compound, space group, system, functional, remark, result
Al₂GeO₇Sn, "Cm, monoclinic", -, r²SCAN, -, hole conductivity effective mass (directional harmonic mean) 2.663 m_0
GeOSr₃, "Pnma, orthorhombic", at 2 GPa, r²SCAN, "doubtful: the k-mesh, or the interpolation on it, may be too coarse", energy at which optical absorption first reaches 10 per micrometre 0.991 eV; reflectance at 589 nm 36.92 %; optical constant n at 589 nm 3.710; k at 589 nm 1.157
VFePdNi, P2/m, on the lattice of MnFePdNi, SevenNet-0 (machine-learned potential), -, GH 50.50 GPa; VRH Young's modulus 137.2 GPa; Hill-averaged Poisson ratio 0.359; polycrystalline longitudinal sound velocity 5.141 km s⁻¹; shear sound speed (polycrystalline) 2.413 km s⁻¹; θD^el 343.8 K
GdPd₂Si₂, "I4/mmm, tetragonal", "uniaxial [001] strain of -4.5%, laterally clamped", HSE06, -, density of states within about 0.2 eV of the Fermi energy 0.319 states/eV per atom; spin polarisation near the Fermi level -2.48 %; maximum atom-resolved spin moment 7.093 μB